First-principles data

Cd5Mg19Te23 [Amm2, No. 38], neutral Cd vacancy (V_Cd) | r2SCAN+rVV10 | vacancy-induced change in total magnetic moment 0.00 μ_B
La5Ir2O12 [C2/m], neutral O vacancy | r2SCAN meta-GGA | vacancy-induced change in total magnetic moment 0.00 μ_B
Na2LiBiO4 [P2/c], neutral O vacancy | r2SCAN+rVV10 | vacancy-induced change in total magnetic moment 0.00 μ_B
Sr2AlAsO6 [Fm-3m], neutral O vacancy | r2SCAN meta-GGA | vacancy-induced change in total magnetic moment 0.00 μ_B
HfNiLi2O4 [P4122, No. 91], neutral O vacancy (V_O) | r2SCAN+U | vacancy-induced change in total magnetic moment 0.00 μ_B
In2Mg3Te4 [P-3m1, No. 164], neutral Te vacancy (V_Te) | r2SCAN+rVV10 | vacancy-induced change in total magnetic moment 0.00 μ_B
Be3AsN [Pm-3m, No. 221], neutral N vacancy (V_N) | r2SCAN meta-GGA | vacancy-induced change in total magnetic moment 0.00 μ_B
HfMgLi2O4 [P2/c, No. 13], neutral O vacancy (V_O) | r2SCAN meta-GGA | vacancy-induced change in total magnetic moment 0.00 μ_B
Sn(TeO3)2 [Pa-3], neutral O vacancy | r2SCAN meta-GGA | vacancy-induced change in total magnetic moment 0.00 μ_B
Nb4Rh3O14 [P42/mnm, No. 136], neutral O vacancy (V_O) | r2SCAN meta-GGA | vacancy-induced change in total magnetic moment 0.00 μ_B
YLu2N3 [P-3m1, No. 164], neutral N vacancy (V_N) | r2SCAN meta-GGA | vacancy-induced change in total magnetic moment 0.00 μ_B
Be2Zn23S24 [Cm, No. 8], neutral Zn vacancy (V_Zn) | r2SCAN meta-GGA | vacancy-induced change in total magnetic moment 0.00 μ_B